CuAl3P2Se2 in #115, H at an interstitial site, in the growth regime where the defect forms most readily
functional: r²SCAN with HSE06 band edges
defect formation energy at the valence band maximum (q = +1): 1.07 eV
defect formation energy at the valence band maximum (q = -1): 2.65 eV